Calculated properties

A neutral Cd vacancy in Cd2Zn2Te3Se (C2) was studied in r2SCAN+rVV10, where its change of the net moment by a vacancy equals 0.00 μB.
Within r2SCAN, a neutral N vacancy (V_{N}) in rhombohedral Zr₈O₂N₃ (R3̄m) is found to have a change of the net moment by a vacancy of 0.00 μB.
A neutral O vacancy in BaScO3 (Pm-3m) was studied in r2SCAN, where its change of the net moment by a vacancy equals -2 μB.
A neutral Zn vacancy in CaZn2As2 (P-3m1) was studied in r2SCAN, where its change of the net moment by a vacancy equals 0.00 μB.
Within r2SCAN, a neutral Ni vacancy (V_{Ni}) in tetragonal FeNiPt₂ (P4/mmm) is found to have a change of the net moment by a vacancy of -1.16 μB.
Within r2SCAN+U, a neutral Ni vacancy (V_{Ni}) in monoclinic MgNiGe₂O₆ (C2/c) is found to have a change of the net moment by a vacancy of 2 μB.
A neutral In vacancy (V_{In}) in monoclinic KAgIn (P2₁/m) was studied in r2SCAN, where its change of the net moment by a vacancy equals 0.00 μB.
Within r2SCAN, a neutral Ga vacancy in Ti3TaGa2N2 (P3m1) is found to have a change of the net moment by a vacancy of 0.00 μB.
Within r2SCAN, a neutral Co vacancy in Fe4CoAl5 (P4/mmm) is found to have a change of the net moment by a vacancy of 1.24 μB.
Within r2SCAN+rVV10, a neutral Te vacancy in Ge2Te3 (P-31m) is found to have a change of the net moment by a vacancy of 0.00 μB.
Within r2SCAN, a neutral Cu vacancy in CuAlTeSe (Cc) is found to have a change of the net moment by a vacancy of 0.00 μB.
A neutral N vacancy in LuZrCN (P4/mmm) was studied in r2SCAN, where its change of the net moment by a vacancy equals 0.00 μB.
Within r2SCAN, a neutral N vacancy (V_{N}) in orthorhombic Y₃AgN (Pnma) is found to have a change of the net moment by a vacancy of 0.00 μB.
A neutral Se vacancy (V_{Se}) in rhombohedral Pt₂Se₃ (R3̄m) was studied in r2SCAN, where its change of the net moment by a vacancy equals 0.00 μB.
A neutral O vacancy (V_{O}) in monoclinic K₂Cd₂O₃ (P2₁/c) was studied in r2SCAN, where its change of the net moment by a vacancy equals 0.00 μB.
A neutral Te vacancy (V_{Te}) in tetragonal In₂SnTe (I4̄2d) was studied in r2SCAN+rVV10, where its change of the net moment by a vacancy equals 0.00 μB.
A neutral Cu vacancy (V_{Cu}) in stannite-type Cu₂HgGeTe₄ was studied in r2SCAN, where its change of the net moment by a vacancy equals 0.00 μB.
Within r2SCAN, a neutral Zn vacancy (V_{Zn}) in orthorhombic ZnSn₂O₅ (Cmcm) is found to have a change of the net moment by a vacancy of 0.00 μB.
Within r2SCAN, a neutral Ca vacancy (V_{Ca}) in orthorhombic CaPtGe₂ (Immm) is found to have a change of the net moment by a vacancy of 0.00 μB.
A neutral O vacancy (V_{O}) in monoclinic SrZrGeO₅ (C2/c) was studied in HSE06, where its change of the net moment by a vacancy equals 0.00 μB.
Within r2SCAN, a neutral O vacancy (V_{O}) in monoclinic Na₂BeSiO₄ (P2₁/c) is found to have a change of the net moment by a vacancy of 0.00 μB.
Within r2SCAN, a neutral Fe vacancy (V_{Fe}) in orthorhombic Fe₂Pt₃Al (Cmmm) is found to have a change of the net moment by a vacancy of -3.36 μB.
A neutral Te vacancy (V_{Te}) in orthorhombic Ba₂CdTe₃ (Pnma) was studied in r2SCAN+rVV10, where its change of the net moment by a vacancy equals 0.00 μB.
A neutral Pd vacancy in ZrPd2 (I4/mmm) was studied in r2SCAN, where its change of the net moment by a vacancy equals 0.00 μB.
Within r2SCAN, a neutral Sr vacancy (V_{Sr}) in orthorhombic Sr₂La₂O₅ (Cmce) is found to have a change of the net moment by a vacancy of 0.00 μB.
Within r2SCAN, a neutral Si vacancy (V_{Si}) in hexagonal Hf₃SiC₂ (P6₃/mmc) is found to have a change of the net moment by a vacancy of 0.00 μB.
A neutral O vacancy (V_{O}) in Dion–Jacobson perovskite RbSr₂Nb₃O₁₀ was studied in r2SCAN, where its change of the net moment by a vacancy equals 0.08 μB.
Within r2SCAN+rVV10, a neutral Te vacancy in Cu3SbTe4 (I-42m) is found to have a change of the net moment by a vacancy of 0.00 μB.
A neutral Hf vacancy in Sr4Hf3GeO12 (P-1) was studied in r2SCAN, where its change of the net moment by a vacancy equals 0.00 μB.
A neutral O vacancy (V_{O}) in rhombohedral LiScO₂ (R3̄m) was studied in r2SCAN, where its change of the net moment by a vacancy equals 0.00 μB.
A neutral Zn vacancy (V_{Zn}) in cubic ZnMo₂O₄ (Fd3̄m) was studied in r2SCAN+U, where its change of the net moment by a vacancy equals 2 μB.
Within r2SCAN, a neutral Mg vacancy (V_{Mg}) in monoclinic Mg₂HgTe₃ (Cc) is found to have a change of the net moment by a vacancy of 0.00 μB.